Relaxed structures from a DFT study of these cases:
- an N vacancy with added H and F near the interface of Al2O3 on GaN(0001)
- an N vacancy near the interface of Al2O3 on GaN(0001)

They can include metastable forms and reference structures, such as a clean host or a free molecule. Learned potentials proposed many of the starting structures, and made any amorphous part.

A periodic cell (Al52FGa75H5N74O79, net moment 1 μB), relaxed in r2SCAN:
286
Lattice="11.4785 0 0 -0.4415 11.47 0 -0.3313 -0.3754 23.6772" pbc="T T T"
N 7.857 5.495 0.028
N 0.794 10.085 0.034
N 8.735 2.454 0.105
N 2.525 4.003 0.063
N 10.951 4.782 0.116
N 6.961 8.553 0.148
N 6.537 0.169 0.226
N 0.333 1.682 0.176
N 4.749 6.263 0.165
N 1.683 7.059 0.245
N 3.905 9.361 0.185
N 10.042 7.834 0.292
N 9.153 10.891 0.281
Ga 5.158 1.481 0.665
Ga 2.155 2.19 0.686
Ga 7.351 3.736 0.67
Ga 4.312 4.463 0.738
Ga 2.544 10.624 0.741
Ga 8.295 0.729 0.849
Ga 10.472 3.002 0.758
Ga 1.223 5.238 0.79
Ga 9.571 6.002 0.793
Ga 6.556 6.749 0.77
Ga 3.48 7.569 0.814
Ga 0.341 8.354 0.83
Ga 5.667 9.826 0.827
Ga 10.965 11.334 0.794
Ga 8.68 9.085 0.885
N 5.182 1.436 2.655
N 2.108 2.189 2.654
N 10.495 2.959 2.706
N 7.391 3.725 2.667
N 4.309 4.483 2.697
N 1.223 5.254 2.733
N 9.602 6.011 2.74
N 6.528 6.783 2.728
N 2.538 10.614 2.703
N 10.949 11.366 2.735
N 8.282 0.684 2.774
N 3.435 7.556 2.751
N 0.349 8.324 2.764
N 8.717 9.087 2.806
N 5.645 9.848 2.762
Ga 3.43 0.928 3.333
Ga 0.35 1.689 3.347
Ga 5.637 3.208 3.326
Ga 2.551 3.961 3.331
Ga 4.761 6.264 3.347
Ga 6.502 0.179 3.366
Ga 8.718 2.477 3.362
Ga 10.927 4.738 3.359
Ga 7.834 5.492 3.358
Ga 1.669 7.036 3.379
Ga 10.05 7.796 3.38
Ga 6.952 8.562 3.408
Ga 3.867 9.351 3.368
Ga 0.792 10.107 3.395
Ga 9.174 10.878 3.398
N 6.51 0.169 5.318
N 3.423 0.917 5.295
N 0.341 1.677 5.307
N 8.724 2.455 5.319
N 5.639 3.213 5.29
N 2.549 3.953 5.285
N 10.913 4.728 5.307
N 7.84 5.507 5.314
N 4.758 6.277 5.306
N 1.657 7.024 5.334
N 10.051 7.796 5.333
N 3.863 9.344 5.324
N 0.779 10.094 5.342
N 9.178 10.867 5.348
N 6.962 8.577 5.355
Ga 5.181 1.437 5.944
Ga 4.312 4.487 5.915
Ga 1.208 5.209 5.899
Ga 3.434 7.553 5.928
Ga 8.28 0.668 5.961
Ga 2.1 2.179 5.955
Ga 10.493 2.941 5.956
Ga 7.4 3.727 5.951
Ga 9.602 6.015 5.959
Ga 6.524 6.785 5.956
Ga 0.329 8.311 5.96
Ga 8.74 9.079 5.983
Ga 5.631 9.86 5.963
Ga 2.539 10.615 5.971
Ga 10.942 11.373 5.989
N 1.186 5.169 7.84
N 8.282 0.652 7.919
N 5.167 1.446 7.897
N 2.091 2.174 7.922
N 10.497 2.921 7.919
N 7.405 3.734 7.909
N 4.308 4.509 7.869
N 9.601 6.02 7.92
N 6.529 6.807 7.91
N 3.411 7.555 7.904
N 0.339 8.29 7.934
N 8.765 9.073 7.945
N 5.624 9.872 7.918
N 2.525 10.61 7.929
N -0.079 -0.121 7.951
Ga 1.642 6.959 8.365
Ga 8.722 2.436 8.536
Ga 5.625 3.228 8.507
Ga 2.564 3.955 8.497
Ga 10.881 4.714 8.532
Ga 4.759 6.294 8.495
Ga 6.973 8.61 8.527
Ga 3.855 9.353 8.536
Ga 6.501 0.202 8.559
Ga 3.419 0.917 8.575
Ga 0.337 1.654 8.607
Ga 7.838 5.522 8.563
Ga 10.07 7.778 8.613
Ga 0.786 10.059 8.615
Ga 9.187 10.869 8.584
H 1.446 6.493 9.969
N 5.617 3.271 10.442
N 4.763 6.344 10.436
N 6.48 0.291 10.517
N 3.395 0.934 10.539
N 8.724 2.449 10.478
N 2.601 3.981 10.474
N 10.826 4.717 10.518
N 7.819 5.537 10.538
N 6.983 8.671 10.47
N 3.876 9.435 10.484
N 9.211 10.888 10.54
N 0.332 1.644 10.612
N 10.105 7.756 10.594
N 0.801 10.037 10.592
Ga 1.157 5.113 10.938
Ga 10.451 2.914 11.145
Ga 7.387 3.719 11.052
Ga 4.364 4.569 11.085
Ga 6.545 6.868 11.11
Ga 8.754 9.123 11.127
Ga 5.668 9.979 11.079
Ga 8.276 0.682 11.19
Ga 5.121 1.549 11.191
Ga 2.109 2.214 11.17
Ga 3.74 7.727 11.216
Ga 2.535 10.637 11.225
Ga -0.082 -0.157 11.306
Ga 9.542 6.01 11.309
Ga 0.176 8.466 11.507
F 1.894 7.508 11.646
H 8.313 0.614 12.723
O 1.057 5.079 12.776
O 7.313 3.356 12.878
O 4.821 4.822 12.912
O 6.653 7.392 12.875
O 5.383 10.035 12.899
O 4.697 2.019 12.972
O 1.84 2.492 12.993
O 4.059 7.568 12.983
O 9.079 8.997 12.959
O 10.402 3.016 13.086
O -0.221 10.669 13.095
O 2.577 10.811 13.111
O 9.075 6.133 13.176
O 0.107 7.882 13.31
Al 8.199 7.676 13.714
Al 5.619 3.346 13.759
Al 0.533 3.609 13.779
Al 8.736 2.923 13.895
Al 0.857 6.402 13.93
Al 5.404 8.436 13.868
Al 4.114 6.09 13.953
Al 4.184 10.903 13.965
Al 10.552 9.23 14.176
Al 1.152 11.132 14.341
Al 2.93 2.402 14.419
O 2.471 6.219 14.704
O 8.662 1.349 14.762
O -0.237 5.24 14.843
O 6.994 8.633 14.899
O 5.547 0.521 15
O 4.146 3.644 14.989
Al 9.379 5.741 14.961
O 4.332 9.455 15.012
O 9.608 7.655 15.149
O 0.438 0.797 15.167
O 3.074 0.754 15.193
O 6.664 3.003 15.234
O 8.979 4.035 15.192
O 5.114 6.839 15.162
O 1.433 3.145 15.301
O 0.709 9.629 15.274
O 9.447 10.293 15.27
Al 10.168 0.555 15.383
Al 7.036 1.2 15.601
O 7.567 5.967 15.723
Al 7.971 9.665 15.988
Al 6.527 7.333 16.195
Al 7.461 4.241 16.304
Al 2.505 6.55 16.449
Al 4.507 0.877 16.5
Al 0.69 2.042 16.611
Al -0.063 5.167 16.648
O 7.238 11.113 16.572
Al 4.337 3.99 16.723
Al 4.122 9.208 16.698
O 10.365 1.566 16.806
O 0.79 6.688 16.775
O 2.668 8.249 16.835
Al 0.974 8.969 16.891
O 9.798 5.842 16.969
Al 9.595 7.619 17.072
O 7.963 8.306 17.14
O 6.158 1.476 17.213
O 3.818 2.393 17.279
O 5.917 4.536 17.38
O 3.201 5.237 17.394
O 5.361 8.101 17.396
O 0.158 3.658 17.494
O 10.746 8.906 17.453
O 4 10.8 17.48
O 8.516 3.847 17.776
Al 9.526 2.463 18.029
Al 7.128 0.383 18.09
O 1.53 1.408 18.105
O 1.543 9.823 18.462
O 8.502 1.184 18.747
Al 9.072 5.365 18.713
Al 3.311 2.328 18.974
O 9.679 7.207 19.017
Al 5.071 7.692 19.095
Al 10.288 9.348 19.124
Al 1.552 -0.025 19.173
Al 5.89 4.644 19.211
O 5.916 10.806 19.271
O -0.619 11.057 19.288
Al 0.334 3.491 19.365
O 2.162 3.687 19.372
Al 2.919 5.341 19.371
O 4.638 6.019 19.408
O 1.649 6.653 19.43
O 3.745 8.829 19.438
O 8.695 10.142 19.37
Al 4.102 10.667 19.384
O 10.569 2.23 19.464
O 10.716 4.969 19.453
O 3.394 0.605 19.597
Al 9.876 0.526 19.684
O 4.821 3.264 19.671
O 7.536 5.212 19.707
Al 1.938 8.456 19.657
Al -0.211 6.679 19.84
Al 7.126 9.691 19.87
O 6.508 8.1 19.951
O 0.102 8.511 20.088
O 1.583 -0.291 21.124
O 6.736 2.082 21.328
O 0.535 3.625 21.299
O 3.035 5.159 21.298
O 3.977 10.628 21.331
O 9.336 0.646 21.409
O 3.404 2.287 21.543
O 5.8 4.776 21.517
O 2.037 8.642 21.473
Al 5.242 2.934 21.553
O 8.961 3.858 21.572
O 10.779 6.321 21.568
O 7.244 9.768 21.64
Al 3.156 0.459 21.678
Al 7.6 5.135 21.652
O 8.021 6.924 21.728
O 4.828 7.644 21.733
O 10.024 9.272 21.743
Al 2.235 3.649 21.849
Al 0.476 9.593 21.773
Al 8.344 2.138 21.901
Al 10.607 4.515 21.913
Al 6.633 8.075 21.893
Al 4.475 5.899 21.985
Al 3.662 9.005 22.012
Al 9.624 7.534 22.148
Al 8.766 10.489 22.142
H -0.022 1.283 22.832
H 6.242 -0.239 22.882
H 1.351 6.713 22.902
N 3.09 0.507 23.643
N 5.261 2.861 23.634

A periodic cell (Al52FGa75H5N74O79, net moment 1 μB), relaxed in r2SCAN:
286
Lattice="11.4785 0 0 -0.4415 11.47 0 -0.3313 -0.3754 23.6772" pbc="T T T"
N 7.862 5.489 0.021
N 0.796 10.079 0.02
N 8.742 2.448 0.096
N 2.531 4.003 0.059
N 10.954 4.778 0.115
N 4.75 6.26 0.149
N 6.964 8.547 0.137
N 6.542 0.167 0.213
N 0.338 1.68 0.162
N 1.686 7.056 0.24
N 3.908 9.358 0.178
N 10.045 7.829 0.29
N 9.155 10.881 0.277
Ga 5.165 1.478 0.661
Ga 2.159 2.188 0.678
Ga 7.361 3.731 0.669
Ga 4.318 4.463 0.733
Ga 2.547 10.624 0.728
Ga 8.3 0.726 0.843
Ga 10.477 2.996 0.752
Ga 1.227 5.237 0.788
Ga 9.574 5.997 0.792
Ga 6.558 6.745 0.762
Ga 3.483 7.566 0.809
Ga 0.345 8.351 0.826
Ga 5.675 9.824 0.815
Ga 10.968 11.333 0.782
Ga 8.681 9.078 0.882
N 5.192 1.441 2.646
N 2.115 2.192 2.642
N 10.5 2.961 2.697
N 7.399 3.728 2.663
N 4.318 4.485 2.686
N 1.229 5.256 2.73
N 9.606 6.012 2.734
N 6.536 6.785 2.717
N 3.443 7.558 2.744
N 5.658 9.852 2.747
N 2.547 10.622 2.686
N 10.954 11.372 2.721
N 8.289 0.687 2.766
N 0.356 8.327 2.759
N 8.721 9.087 2.799
Ga 3.439 0.936 3.323
Ga 0.357 1.695 3.338
Ga 5.646 3.213 3.326
Ga 2.563 3.961 3.321
Ga 4.773 6.264 3.339
Ga 3.878 9.36 3.346
Ga 6.511 0.182 3.36
Ga 8.726 2.479 3.36
Ga 10.929 4.739 3.351
Ga 7.84 5.497 3.36
Ga 1.678 7.039 3.375
Ga 10.053 7.797 3.37
Ga 6.958 8.563 3.406
Ga 0.802 10.117 3.375
Ga 9.18 10.879 3.388
N 6.522 0.177 5.309
N 3.436 0.934 5.282
N 0.352 1.695 5.295
N 8.734 2.462 5.316
N 5.648 3.227 5.288
N 2.565 3.956 5.271
N 10.914 4.733 5.297
N 7.85 5.518 5.315
N 4.774 6.279 5.292
N 1.669 7.032 5.339
N 10.054 7.8 5.319
N 3.883 9.361 5.295
N 0.794 10.118 5.317
N 9.186 10.871 5.335
N 6.971 8.579 5.351
Ga 5.195 1.449 5.938
Ga 7.41 3.738 5.95
Ga 4.318 4.5 5.924
Ga 1.213 5.193 5.871
Ga 3.472 7.573 5.89
Ga 0.325 8.343 5.917
Ga 2.562 10.629 5.946
Ga 11.39 -0.079 5.966
Ga 8.291 0.674 5.954
Ga 2.111 2.189 5.953
Ga 10.501 2.951 5.961
Ga 9.613 6.021 5.964
Ga 6.532 6.79 5.967
Ga 8.749 9.085 5.979
Ga 5.646 9.868 5.96
N 1.195 5.172 7.818
N -0.075 -0.092 7.918
N 8.298 0.658 7.909
N 5.189 1.462 7.888
N 2.1 2.193 7.921
N 10.508 2.936 7.926
N 7.416 3.752 7.903
N 4.303 4.531 7.88
N 9.618 6.028 7.929
N 6.526 6.816 7.922
N 3.442 7.586 7.857
N 0.352 8.331 7.886
N 8.788 9.076 7.938
N 5.645 9.875 7.912
N 2.563 10.636 7.892
Ga 1.667 6.989 8.126
Ga 6.518 0.204 8.549
Ga 8.725 2.446 8.528
Ga 5.635 3.251 8.499
Ga 2.562 3.972 8.523
Ga 4.746 6.322 8.536
Ga 6.997 8.616 8.534
Ga 3.873 9.369 8.544
Ga 0.816 10.114 8.55
Ga 3.438 0.94 8.559
Ga 0.35 1.666 8.611
Ga 10.902 4.726 8.553
Ga 7.844 5.539 8.572
Ga 10.106 7.787 8.611
Ga 9.205 10.875 8.572
F 1.431 6.539 10.002
N 5.623 3.3 10.429
N 6.499 0.27 10.499
N 3.428 0.967 10.518
N 8.706 2.444 10.466
N 2.593 3.971 10.516
N 7.808 5.572 10.544
N 4.665 6.417 10.474
N 7.044 8.674 10.475
N 3.898 9.44 10.484
N 0.85 10.121 10.492
N 9.237 10.882 10.528
N 0.345 1.637 10.622
N 10.828 4.691 10.553
N 10.241 7.766 10.596
Ga 10.428 2.875 11.131
Ga 7.389 3.744 11.052
Ga 4.368 4.607 11.069
Ga 1.126 4.981 11.109
Ga 6.472 6.905 11.097
Ga 8.864 9.092 11.103
Ga 5.681 9.943 11.065
Ga 8.285 0.662 11.17
Ga 5.167 1.553 11.154
Ga 2.127 2.191 11.197
Ga 0.659 8.299 11.191
Ga 2.575 10.675 11.178
Ga 9.559 6.042 11.284
Ga 3.347 7.757 11.267
Ga -0.492 11.267 11.276
H 8.344 0.609 12.705
O 4.791 1.915 12.94
O 7.297 3.341 12.872
O 4.837 4.771 12.914
O 1.043 5.056 12.925
O 6.649 7.403 12.871
O 5.413 10.036 12.896
O 1.81 2.452 13.044
O 4.026 7.574 12.966
O 9.158 8.959 12.957
O 10.346 2.934 13.073
O -0.186 10.654 13.09
O 2.583 10.853 13.095
O 9.065 6.129 13.159
Al 5.6 3.282 13.744
Al 8.206 7.679 13.692
O 0.405 7.857 13.695
Al 0.435 3.53 13.803
H 1.212 8.394 13.801
Al 5.396 8.434 13.845
Al 8.688 2.868 13.879
Al 4.187 6.09 13.902
Al 4.204 10.9 13.915
Al 10.545 9.286 14.154
Al 1.591 -0.222 14.307
Al 0.89 6.207 14.321
Al 2.824 2.45 14.528
O 2.627 6.095 14.725
O 8.595 1.308 14.763
O -0.403 5.016 14.815
Al 9.303 5.68 14.928
O 7.011 8.64 14.89
O 5.476 0.49 15.041
O 4.128 3.576 15.007
O 4.292 9.439 14.985
O 0.348 0.875 15.091
O 5.16 6.858 15.123
O 9.613 7.6 15.133
O 2.972 0.807 15.245
O 6.607 2.964 15.249
O 8.893 3.976 15.191
O 0.768 9.793 15.308
O 9.452 10.274 15.288
Al 10.105 0.55 15.374
O 1.353 3.181 15.371
Al 6.974 1.175 15.618
O 7.566 5.935 15.76
Al 7.962 9.661 16
Al 6.545 7.331 16.179
Al 7.429 4.194 16.32
O 0.824 6.43 16.366
Al 2.562 6.492 16.445
Al 4.441 0.855 16.52
Al 0.625 1.974 16.632
Al -0.132 4.986 16.598
O 7.214 11.099 16.582
Al 4.342 3.942 16.736
Al 4.092 9.172 16.671
O 10.308 1.474 16.843
O 2.596 8.213 16.837
Al 1.027 9.179 16.915
O 9.823 5.812 17.002
Al 9.627 7.588 17.019
O 7.994 8.289 17.129
O 6.11 1.445 17.237
O 3.785 2.374 17.327
O 5.909 4.504 17.396
O 3.223 5.203 17.427
O 5.344 8.077 17.373
O 10.841 8.818 17.444
O 0.045 3.55 17.546
O 3.947 10.758 17.466
O 8.511 3.819 17.787
Al 7.11 0.374 18.105
O 1.464 1.329 18.075
Al 9.531 2.44 18.059
O 1.578 9.859 18.504
Al 9.07 5.348 18.711
O 8.477 1.171 18.774
Al 3.37 2.34 19.048
O 9.692 7.223 19.022
Al 5.071 7.675 19.083
Al 10.262 9.265 19.121
Al 1.518 -0.02 19.212
Al 5.897 4.646 19.225
O 1.623 6.632 19.34
O 8.673 10.105 19.325
O 5.885 10.776 19.258
O -0.639 10.984 19.3
Al 0.312 3.449 19.405
O 2.145 3.657 19.367
Al 2.912 5.319 19.358
O 4.635 6.009 19.416
O 3.735 8.795 19.417
Al 4.067 10.641 19.367
O 10.56 2.174 19.508
O 10.706 4.949 19.473
O 3.386 0.607 19.602
Al 1.935 8.432 19.649
Al 9.857 0.469 19.677
O 4.842 3.265 19.692
O 7.542 5.213 19.707
Al -0.217 6.659 19.846
O 6.509 8.078 19.934
Al 7.109 9.676 19.858
O 0.116 8.488 20.089
O 1.573 -0.29 21.131
O 6.74 2.071 21.328
O 0.532 3.61 21.309
O 3.019 5.163 21.28
O 3.96 10.608 21.311
O 9.322 0.611 21.404
O 3.402 2.289 21.521
O 5.804 4.776 21.513
O 2.039 8.619 21.463
Al 5.259 2.931 21.578
O 8.962 3.847 21.569
O 10.787 6.313 21.573
O 7.238 9.754 21.625
Al 3.157 0.453 21.673
Al 7.606 5.128 21.659
O 8.025 6.916 21.721
O 4.829 7.64 21.723
O 10.016 9.254 21.723
Al 0.472 9.579 21.761
Al 8.352 2.12 21.891
Al 2.234 3.648 21.853
Al 10.604 4.508 21.918
Al 6.634 8.062 21.886
Al 4.47 5.897 21.97
Al 3.661 8.993 22.009
Al 9.625 7.523 22.15
Al 8.759 10.467 22.144
H -0.017 1.281 22.818
H 6.25 -0.237 22.869
H 1.353 6.711 22.897
N 3.097 0.508 23.629
N 5.266 2.859 23.627

A periodic cell (Al52FGa75H5N74O79, net moment 1 μB), relaxed in r2SCAN:
286
Lattice="11.4785 0 0 -0.4415 11.47 0 -0.3313 -0.3754 23.6772" pbc="T T T"
N 7.857 5.488 0.022
N 0.792 10.078 0.025
N 8.738 2.444 0.102
N 2.527 4.002 0.056
N 10.951 4.775 0.102
N 6.956 8.545 0.141
N 6.535 0.161 0.219
N 0.333 1.675 0.172
N 4.743 6.258 0.155
N 1.679 7.054 0.241
N 3.898 9.355 0.177
N 10.039 7.826 0.295
N 9.151 10.878 0.283
Ga 5.157 1.474 0.662
Ga 2.153 2.188 0.684
Ga 7.355 3.729 0.668
Ga 4.31 4.461 0.741
Ga 2.54 10.62 0.739
Ga 8.294 0.72 0.849
Ga 10.475 2.997 0.756
Ga 1.219 5.234 0.787
Ga 9.573 5.992 0.793
Ga 6.551 6.74 0.767
Ga 3.474 7.564 0.815
Ga 0.34 8.348 0.832
Ga 5.662 9.818 0.823
Ga 10.965 11.327 0.795
Ga 8.676 9.074 0.889
N 5.181 1.432 2.648
N 2.108 2.186 2.65
N 10.497 2.955 2.703
N 7.39 3.719 2.661
N 4.307 4.481 2.696
N 1.221 5.249 2.727
N 9.604 6.005 2.739
N 6.524 6.777 2.724
N 3.432 7.551 2.747
N 2.536 10.607 2.7
N 10.951 11.358 2.733
N 8.282 0.676 2.772
N 0.349 8.318 2.762
N 8.717 9.078 2.807
N 5.641 9.841 2.758
Ga 3.428 0.922 3.33
Ga 0.351 1.682 3.346
Ga 5.636 3.204 3.323
Ga 2.548 3.959 3.335
Ga 6.5 0.172 3.361
Ga 8.72 2.472 3.357
Ga 10.929 4.734 3.364
Ga 7.834 5.488 3.355
Ga 4.756 6.263 3.355
Ga 1.668 7.03 3.383
Ga 10.056 7.79 3.388
Ga 6.951 8.556 3.407
Ga 3.863 9.342 3.375
Ga 0.792 10.096 3.403
Ga 9.176 10.87 3.397
N 6.51 0.162 5.311
N 3.42 0.912 5.291
N 0.344 1.67 5.305
N 8.728 2.451 5.312
N 5.638 3.21 5.284
N 2.546 3.955 5.287
N 10.917 4.726 5.312
N 7.84 5.505 5.308
N 4.75 6.279 5.312
N 1.657 7.017 5.328
N 10.062 7.791 5.34
N 3.859 9.331 5.331
N 0.781 10.078 5.35
N 9.183 10.86 5.346
N 6.965 8.572 5.351
Ga 8.284 0.662 5.948
Ga 5.179 1.432 5.935
Ga 7.401 3.724 5.939
Ga 4.309 4.486 5.913
Ga 1.212 5.22 5.926
Ga 2.101 2.18 5.953
Ga 10.498 2.938 5.954
Ga 9.603 6.011 5.958
Ga 6.521 6.782 5.951
Ga 3.411 7.543 5.965
Ga 0.347 8.289 5.997
Ga 8.747 9.072 5.981
Ga 5.629 9.85 5.956
Ga 2.539 10.61 5.974
Ga 10.949 11.363 5.991
N 8.29 0.648 7.904
N 5.166 1.441 7.886
N 2.095 2.173 7.921
N 10.499 2.911 7.918
N 7.407 3.733 7.894
N 4.308 4.509 7.868
N 1.184 5.164 7.856
N 9.598 6.018 7.92
N 6.53 6.806 7.904
N 3.387 7.547 7.932
N 8.772 9.069 7.944
N 5.626 9.863 7.91
N 2.525 10.61 7.933
N -0.069 -0.127 7.955
N 0.359 8.268 7.96
Ga 6.508 0.196 8.529
Ga 8.721 2.433 8.52
Ga 5.629 3.226 8.484
Ga 2.564 3.952 8.499
Ga 10.875 4.707 8.524
Ga 4.755 6.301 8.487
Ga 6.979 8.606 8.517
Ga 3.853 9.346 8.528
Ga 3.416 0.916 8.573
Ga 0.347 1.649 8.605
Ga 7.836 5.52 8.552
Ga 1.632 6.932 8.629
Ga 10.084 7.774 8.613
Ga 0.791 10.04 8.621
Ga 9.193 10.867 8.574
N 5.623 3.269 10.417
N 4.795 6.347 10.434
N 6.504 0.291 10.477
N 3.383 0.961 10.538
N 8.734 2.464 10.46
N 2.575 4.033 10.5
N 10.862 4.739 10.534
N 7.821 5.535 10.527
N 6.996 8.676 10.465
N 3.885 9.458 10.483
N 9.222 10.896 10.532
N 0.347 1.647 10.618
Ga 1.2 5.435 10.631
N 10.099 7.759 10.604
N 0.807 10.019 10.609
Ga 7.386 3.72 11.039
Ga 4.371 4.568 11.035
Ga 5.682 9.99 11.048
Ga 5.145 1.534 11.142
Ga 10.47 2.935 11.104
Ga 6.565 6.877 11.104
Ga 8.769 9.132 11.117
Ga 8.289 0.696 11.164
Ga 2.104 2.268 11.177
Ga 3.743 7.731 11.173
Ga 2.535 10.659 11.223
Ga -0.07 -0.16 11.292
Ga 9.545 6.002 11.285
Ga 0.211 8.407 11.502
F 1.941 7.522 11.725
H 8.318 0.647 12.699
H 2.078 4.884 12.793
O 1.138 5.115 12.782
O 4.817 1.88 12.936
O 7.293 3.355 12.866
O 4.804 4.764 12.899
O 6.69 7.408 12.878
O 4.164 7.61 12.934
O 5.444 10.094 12.882
O 1.832 2.57 13.038
O 9.108 9.021 12.958
O 10.354 2.971 13.052
O -0.216 10.71 13.098
O 2.587 10.867 13.118
O 9.049 6.122 13.152
O 0.131 7.879 13.363
Al 5.595 3.267 13.738
Al 8.242 7.689 13.701
Al 0.416 3.579 13.783
Al 5.461 8.507 13.832
Al 8.692 2.882 13.87
Al 4.245 6.134 13.877
Al 4.221 10.95 13.908
Al 10.579 9.27 14.144
Al 0.845 6.46 14.198
Al 1.152 11.203 14.323
Al 2.795 2.453 14.55
O 2.606 6.164 14.569
O -0.343 5.104 14.686
O 8.614 1.319 14.756
Al 9.33 5.695 14.922
O 7.014 8.641 14.902
O 4.123 3.564 14.997
O 4.343 9.47 14.971
O 5.488 0.519 15.053
O 0.385 0.869 15.121
O 9.603 7.608 15.128
O 6.629 2.979 15.235
O 8.933 3.991 15.178
O 5.13 6.824 15.192
O 2.975 0.814 15.255
O 0.729 9.723 15.272
O 9.466 10.28 15.292
Al 10.129 0.555 15.366
O 1.319 3.226 15.357
Al 6.996 1.187 15.621
O 7.584 5.946 15.77
Al 7.98 9.666 16.004
O 0.848 6.55 16.23
Al 6.55 7.336 16.196
Al 7.44 4.21 16.307
Al 2.614 6.539 16.313
Al 4.456 0.881 16.527
Al -0.031 5.024 16.494
Al 0.622 2.006 16.643
O 7.22 11.104 16.58
Al 4.338 3.967 16.721
Al 4.122 9.204 16.658
O 10.311 1.524 16.819
O 2.638 8.235 16.799
O 9.9 5.802 16.945
Al 1.026 9.123 16.879
Al 9.628 7.572 17.019
O 8.002 8.292 17.13
O 6.13 1.467 17.24
O 3.792 2.397 17.326
O 3.193 5.238 17.346
O 5.909 4.511 17.383
O 5.366 8.116 17.381
O 10.836 8.808 17.436
O 0.099 3.62 17.52
O 3.965 10.78 17.467
O 8.516 3.836 17.768
Al 7.11 0.373 18.104
O 1.466 1.363 18.084
Al 9.511 2.447 18.051
O 1.564 9.852 18.468
Al 9.087 5.344 18.696
O 8.481 1.171 18.769
O 9.68 7.184 18.984
Al 3.375 2.352 19.05
Al 5.062 7.686 19.077
Al 10.276 9.3 19.091
Al 1.529 -0.016 19.188
Al 5.898 4.649 19.215
O 2.161 3.684 19.344
Al 2.898 5.347 19.326
O 1.602 6.645 19.314
O 8.681 10.106 19.326
O 5.892 10.777 19.263
O -0.635 11.011 19.27
Al 0.325 3.466 19.378
O 4.623 6.01 19.372
O 3.724 8.803 19.414
Al 4.074 10.646 19.371
O 10.563 2.195 19.477
O 10.697 4.94 19.494
O 3.384 0.607 19.589
Al 1.919 8.444 19.636
Al 9.866 0.489 19.678
O 4.857 3.261 19.69
O 7.546 5.207 19.697
Al -0.233 6.662 19.837
O 6.499 8.079 19.938
Al 7.117 9.671 19.858
O 0.094 8.494 20.073
O 1.569 -0.295 21.116
O 6.739 2.068 21.334
O 0.54 3.609 21.293
O 3.014 5.177 21.267
O 3.952 10.61 21.311
O 9.331 0.618 21.403
O 3.396 2.291 21.507
O 5.798 4.786 21.507
O 2.025 8.619 21.452
Al 5.259 2.934 21.573
O 8.957 3.845 21.568
O 10.783 6.323 21.568
O 7.243 9.752 21.625
Al 3.147 0.453 21.673
Al 7.604 5.13 21.651
O 8.023 6.919 21.719
O 4.819 7.638 21.72
O 10.019 9.259 21.735
Al 2.235 3.658 21.849
Al 0.465 9.582 21.766
Al 8.35 2.123 21.899
Al 10.605 4.508 21.895
Al 6.628 8.063 21.889
Al 4.461 5.897 21.979
Al 3.647 8.991 22.006
Al 8.761 10.472 22.148
Al 9.622 7.526 22.155
H -0.022 1.274 22.828
H 6.244 -0.246 22.876
H 1.345 6.71 22.899
N 3.088 0.505 23.631
N 5.258 2.859 23.626
